DFT results

We ran TASK on the (001) surface plane of cubic Fe1 S1 Se1 in P2_13, no. 198 (film 11.0 angstroms in thickness) and found that its ionization potential is 4.86 eV.

We ran DFT-PBEsol on a (11-20) film of MgCN2 (about 8 Å thick) and found that its ionization potential is 5.30 eV.

When the (11-20) surface of InAlAs2 in P3m1 (8.3 Å film) is calculated with DFT-HSE06, the ionization potential is 5.72 eV.

We ran MS2 on the (001) surface plane of tetragonal Cl2 Cs1 Li1 in P4/nmm, no. 129 (film 9.4 angstroms in thickness) and found that its ionization potential is 6.13 eV.

We ran DFT-HSE06 on the (100) surface plane of orthorhombic Ca2 Pb1 in Pnma, no. 62 (film 14.7 angstroms in thickness) and found that its ionization potential is 2.82 eV.

We ran vdW-DF3-opt1 on the (010) surface plane of monoclinic Ga4 P3 Sb1 in Cm, no. 8 (film 7.9 angstroms in thickness) and found that its ionization potential is 5.26 eV.

We ran DFT-PBEsol on a two-dimensional (2D) nanosheet of trigonal Al2 Mg2 Se5 in P-3m1, no. 164 (1 layer thick) and found that its ionization potential is 4.76 eV.

We ran PBEsol+D3 on the (100) surface plane of monoclinic Al1 As3 Ga2 in C2, no. 5 (film 12.0 angstroms in thickness) and found that its ionization potential is 4.99 eV.